Simulation summary

Task: estimate the r2SCAN+rVV10 result for monoclinic PaBa$_{2}$Cs$_{3}$S$_{6}$ in #12.
Answer: electron mass (along b) 35 m_e and electron mass (at 6° from a) 42 m_e

Q: What does r²SCAN give for BaAg2SnGe in I4mm?
A: The states at the Fermi level per eV per atom of its element (Ba 5d) is 0.37, the states at the Fermi level per eV per atom of its element (Ag 4d) is 0.070, the states at the Fermi level per eV per atom of its element (Sn 5s) is 0.038, the states at the Fermi level per eV per atom of its element (Sn 5p) is 0.57, the states at the Fermi level per eV per atom of its element (Ge 4s) is 0.042 and the states at the Fermi level per eV per atom of its element (Ge 4p) is 0.44.

Q: What does r2SCAN+rVV10 give for C9H14Cl3HgN in Ama2?
A: The density is 2.30 g/cm³.

Task: estimate the r2SCAN+rVV10 shifted to the HSE06 gap result for triclinic C$_{20}$H$_{34}$N$_{2}$NiO$_{10}$ in #2.
Answer: refractive index at long wavelengths 1.65, electronic permittivity 2.74, refractive index at 589 nm 1.68, birefringence at long wavelengths 0.139, birefringence at 589 nm 0.155 and Abbe number 43

Q: What does r²SCAN give for orthorhombic Ga$_{2}$Sr$_{3}$Si in #62?
A: The volume is 30 Å³ per atom.

Q: What does r²SCAN give for Ca4MgZn in F-43m?
A: The volume is 33 Å³ per atom.

Task: estimate the r2SCAN+U result for triclinic NiAg$_{4}$F$_{7}$ in #2.
Answer: nearest neighbours (Ni–F) 1.93 Å and nearest neighbours (Ag–F) 2.18 Å

Q: What does r2SCAN+U give for trigonal TaCu$_{2}$F$_{8}$ in #164?
A: The volume is 13 Å³ per atom.